Task: estimate the r²SCAN molecular dynamics result for one impact of a neutral 50 eV Ar atom on clean Si(100)-p(2×2) with buckled dimers (incident along the normal, on a line that passes 1.31 Å from Si 0.7 Å below the top and 0.90 Å from Si 1.4 Å below the top, slab at 0 K, depths below the host's highest atom, negative above it) (remark: one trajectory, not a mean).
Answer: distance of the incident particle from the nearest target atom 24.4 fs into the simulation 1.46 Å, distance of the incident particle from the nearest target atom 33.5 fs into the simulation 2.13 Å, distance of the incident particle from the nearest target atom 91.1 fs into the simulation 2.52 Å, distance of the incident particle from the nearest target atom 193.7 fs into the simulation 3.19 Å, distance of the incident particle from the nearest target atom 244.7 fs into the simulation 2.93 Å and distance of the incident particle from the nearest target atom 307.7 fs into the simulation 3.99 Å

Task: estimate the DFT (r2SCAN) result for W on Ga's site with added H near the interface of amorphous SiO2 on amorphous InGaZnO4 (0.3 Å into the amorphous InGaZnO4 from interface 1) (remark: one site in one model; the passivant doesn't stay bonded at the defect; its depth differs with its charge; this method missed its lab check).
Answer: O-H bond length, charge state +4 0.983 Å, harmonic wavenumber of the O-H stretching vibration for charge state +4 3335 cm-1, O-H stretch wavenumber with anharmonic correction, charge +4 3016 cm-1, harmonic ν(O-D) at q = +4 2428 cm-1 and anharmonic stretch wavenumber of the O-D bond, charge +4 2261 cm-1

Task: estimate the RPBE//r²SCAN+rVV10 result for the reaction Zr* + 4 F* + 4 Zn(C2H5)2(g) → Zr vacancy + Zr(C2H5)4(g) + 4 ZnF(C2H5)(g) at a top Zr atom (originally bonded to 6 F) on amorphous form of ZrF4 (1.39 nm² cell) (remark: r2SCAN+rVV10 missed its lab check on which materials etch; one site of one small amorphous model).
Answer: energy of the overall reaction per atom removed 6.56 eV

Task: estimate the r²SCAN+rVV10 result for the reaction PH2C(CH3)3(g) → PH2* + C(CH3)3* (dissociative adsorption; PH2 goes to the Ge rest atom and C(CH3)3 to the Ge adatom) at an adatom and the nearest rest atom (bare Ge and bare Ge) on clean Ge(111)-2×2 adatom surface (1.66 nm² cell).
Answer: ΔE_ZPE of the intrinsic activation barrier (adsorbed state → TS) -0.05 eV, ΔZPE of the transition state relative to the separated reactants -0.01 eV and ZPE(adsorbed state before reaction) − ZPE(separated reactants) 0.03 eV

Task: estimate the hybrid DFT (HSE06) result for the barium–copper complex (Ba_Hf–Cu_i) in baddeleyite-type hafnium oxide (charge +1, spin 1, about C1 symmetry, nucleus: Ba with 8 O at 2.38 to 3.25 Å, part of the defect, 3.16 Å from the atom with the most spin) (remark: the isotropic part lacks core polarization).
Answer: isotropic ¹³⁷Ba hyperfine coupling a 44.0 MHz and anisotropic ¹³⁷Ba hyperfine parameter b (A∥ = a + 2b) 14.5 MHz

Task: estimate the result of a mean-field microkinetic model on optB88-vdW//rev-vdW-DF2 (worse than guessing on published processes) for thermal ALD of NiAl on Al-terminated NiAl(100) from Ni(dmap)2, then Al(CH3)3, then H2 (doses: 10 Pa for 2 s then 100 Pa for 10 s then 100 Pa for 10 s, with 5 s purges, dmap: 1-dimethylamino-2-propoxide) (remark: this model missed its lab check; growth from the precursor alone may be false; the precursor already loosens a ligand as it lands; the model has no sink for the precursor's carbon, so any that stays limits growth; saturation is unsure, as dense layers rebuild the surface; unlimited, CVD-like growth from an endless supply of gas, off the film's composition).
Answer: net Al growth per cycle at 400 °C 95 atoms/nm² and net Ni growth per cycle at 400 °C 120000 atoms/nm²

Task: estimate the r²SCAN with HSE06 band edges result for Li on Zr's site in ZrO2 (P42/nmc) (remark: the host's gap may be too narrow; the carriers probably lie mostly on the host's atoms).
Answer: (+3/+2) level relative to the valence band maximum 0.88 eV, (+3/+2) level's depth below the conduction band minimum 4.83 eV, (0/-1) level relative to the valence band maximum 1.46 eV and (0/-1) level's depth below the conduction band minimum 4.24 eV

Q: What does r²SCAN with half a core hole give for an O atom (of a hydroxyl; neighbours In at 2.19 Å (which has 5 O), In at 2.27 Å (6 O), In at 2.29 Å (6 O); H at 0.987 Å; 0.99 Å from the defect) at interstitial H (charge +1; as a hydroxyl; nearest metals In at 2.6 Å, In at 2.7 Å, In at 2.8 Å, Zn at 3.0 Å and In at 3.1 Å) in amorphous In-Zn oxide (In:Zn = 1:1) (1 eV broadening, energy scale calibrated to ZnO's measured peak) (remark: not checked against measurements; a learned potential made the glass)?
A: The O K-edge absorption cross section at the 1st of 2 peaks is 0.65 Mb and the X-ray absorption cross-section σ at the 2nd of 2 O K-edge peaks is 1.59 Mb.

Q: What does HSE06 ΔSCF give for a Si atom (bonded to 4 O at 1.61 to 1.66 Å; bonded to the added O; 0.9 Å into the amorphous SiO2 from the interface) at interstitial O (charge -2; 0.3 Å into the amorphous SiO2 from the interface) in a stack of amorphous HfO2 on amorphous SiO2 (remark: atoms' shifts narrowly missed their lab check; one small model of the interface; includes a wider rearrangement of the stack; atoms move off their sites; the frozen core made Si's shifts 12% too large in test molecules)?
A: The XPS binding-energy shift of Si 2p from the same atom's defect-free value is -0.46 eV.

Task: estimate the DFT (r2SCAN) result for a vacancy of O next to interstitial H in α-quartz SiO2 (P3221) (net spin 0 μB at charge +1 and 1 μB at charge 0) (remark: one charge is never the lowest (negative U); one vibration describes it poorly; from an extrapolated curve; such barriers missed their lab check, and real ones can be far lower).
Answer: classical electron trapping barrier from configuration-coordinate potential energy curves, defect charge +1 before capture 0.13 eV, ΔEb for e⁻ capture (Marcus), initial charge state +1 0.04 eV and Marcus barrier height for hole trapping at the defect with charge 0 0.13 eV

Q: What does DFT (r2SCAN) give for an O atom (bonded to 2 In and 1 Ga; 3.75 Å from the defect) at interstitial H (charge -1; as a hydroxyl; nearest metals In at 2.5 Å, In at 2.6 Å, In at 2.8 Å, In at 3.0 Å and In at 3.3 Å) in non-crystalline In-Ga oxide of metal composition In:Ga = 3:1 (remark: not checked against measurements; a learned potential made the glass; it may ionize in a larger cell; metals trap two of the electrons, and in HSE06 such forms are almost never as stable as charge +1; without the cell's charged background, about 0.2 eV higher per unit of positive charge; with the core hole its sign may differ)?
A: The initial-state O 1s binding energy relative to the average for oxygen in the defect-free film is 0.02 eV and the initial-state contribution to the O 1s binding energy shift, referenced to the same atom with no defect present is -0.02 eV.

Q: What does DFT (PBEsol) give for hexagonal wurtzite ZnO with 2.08% anion-site S doping (stress-free, Zn48O47S cell, uniform polarization reversal through the layered hexagonal structure) (remark: not checked against measurements)?
A: The polarization switching barrier is 128.0 meV per formula unit, the E_reversed − E_initial (dopants fixed in place) is 0.0 meV per formula unit and the ½ΔP on switching, c-axis component is 85.1 μC/cm2.

Task: estimate the PBEsol on HSE06 geometries result for oxygen-site selenium (Se_O) in beta-gallium oxide (charge +3, spin 1/2, on the O site with 3 Ga at a mean 1.91 Å, about C1 symmetry, nucleus: Ga with 5 O at 1.89 to 2.03 Å and 1 Se at 2.63 Å, 2.63 Å from the atom with the most spin) (remark: this charge is never the stable one).
Answer: ⁶⁹Ga quadrupolar coupling constant CQ -9.92 MHz and spin density integrated over the atom's Voronoi cell 0.024 electrons

Task: estimate the DFT (r2SCAN) result for zinc-site scandium (Sc_Zn) in zinc orthostannate (#91) (on the 4a site with 6 O neighbours at a mean 2.13 Å).
Answer: QTAIM charge of the Sc atom with the defect in the +1 charge state 2.10 e

Task: estimate the rev-vdW-DF2 result for the reaction Sc(N(CH3)2)3* → Sc(CH3NCH2)(N(CH3)2)2* + H* on Al/Sc-terminated Al3Sc(111) precovered with 5.4 C2H5 per nm² (2.03 nm² cell) (remark: this method missed its lab check on clean surfaces' barriers; the barrier may be too high, as the path starts above the reactants' lowest state; it binds differently on the clean surface).
Answer: ΔΔE_TS (covered − clean, each vs. gas phase) 2.34 eV

Task: estimate the r²SCAN ΔSCF on HSE06 geometries result for a Ga atom (bonded to 3 N at 1.87 to 1.89 Å and 1 H at 1.91 Å; bonded to the added H; 3.5 Å into the Al0.25Ga0.75N from the interface at the N face (000-1) of Al0.25Ga0.75N) at interstitial H (charge +1; 5.4 Å into the Al0.25Ga0.75N from the interface at the N face (000-1) of Al0.25Ga0.75N) in a stack of Al2O3 on (0001) Al0.25Ga0.75N (remark: atoms' shifts narrowly missed their lab check; one small model of the interface; the glass has partly ordered).
Answer: XPS binding-energy shift of Ga 2p from the same atom's defect-free value 1.32 eV